Crystal  Space group  Theory  Spontaneous polarization [μC cm⁻²]  Upper-bound estimate of the polarization reversal barrier Eb [meV per atom]  Polar double-well depth (upper bound) [meV per atom]  Upper bound on the ideal switching field [MV/cm]  Total-energy difference E(nonpolar reference) − E(polar) [meV per atom]
BaCuF4  Cmc21  r2SCAN  3.1  2.6  2.6  15.1  2.6
O1 Zn1  P3m1, trigonal  r2SCAN  87.6  160  125  98.8  125
Ge1 K1 S4 Y1  P2_1, monoclinic  r2SCAN+rVV10  11.3  11.0  11.0  9.7  11.0
Mg2 Nb1 O6 Sc1  R3, rhombohedral  r2SCAN  87.9  81.1  51.4  50.0  51.4